Calculated properties

| Compound | System | Functional | Remark | Mean Cl-Al ICOHP (added Cl bonded to 1 Al) [eV] | Mean Cl-Al bond order ICOBI (added Cl bonded to 1 Al) |
|---|---|---|---|---|---|
| initially clean Al(110) after adsorption of 1.1 Cl atoms per nm² | periodic surface cell, 0.90 nm² in area | r2SCAN+rVV10 | from a provisional projection | -6.59 | 0.81 |
| (0001)-oriented α-Al2O3 with 2.9 HCl/nm² adsorbed on a previously adsorbate-free surface | periodic surface cell, 1.37 nm² in area | r2SCAN+rVV10 | from a provisional projection | -7.79 | 0.92 |
| AlN(10-10), with one NH2 on each top Al and one H on each top N, after replacing 6.5 NH2 per nm² by Cl | 0.93 nm² cell | r2SCAN+rVV10 | from a provisional projection | -7.45 | 0.86 |